Simulation summary

We ran r2SCAN on LiPbTiH6 (space group F-43m) (remark: doubtful: it includes the strain energy of another functional's geometry) and found that its energy of formation is 0.07 eV per atom.
When W5Mo3 (space group P2) (at 8 GPa) is calculated with AM05, the volume is 15.2 Å³ per atom.
When Pt6GeSi2 (space group P-62m) (-2% uniaxial strain along [11-20]) is calculated with BLYP, the density of states within about 0.2 eV of the Fermi level is 0.215 states/eV per atom.
When HfZrO4 (space group P21) (-1.5% biaxial strain in the (010) plane) is calculated with MACE-MPA-0 (machine-learned potential), the volume is 11.3 Å³ per atom.
We ran PBEsol on a free-standing 2D crystal of antimony(III) iodide (strained +1.6% along both in-plane axes) and found that its energy relative to the unstrained cell is 1.246 meV/atom and its mean in-plane stress, positive in tension is 0.243 N/m.
When cubic rhenium(VI) oxide (+1.5% biaxial strain in (110), no Poisson relaxation) is calculated with PBEsol (remark: doubtful), the density of states within about 0.2 eV of the Fermi level is 0.231 states/eV per atom.
When CdZnS2 (space group P-4m2, No. 115) (+2.25% biaxial strain in (001), no Poisson relaxation) is calculated with PBEsol (remark: doubtful), the static permittivity is 10.2.
We ran r2SCAN+D3(BJ) on Ag3AlGa2S3Se3 (space group Cm) and found that its mean distance from the Ag site to its 4 nearest neighbours is 2.632 Å.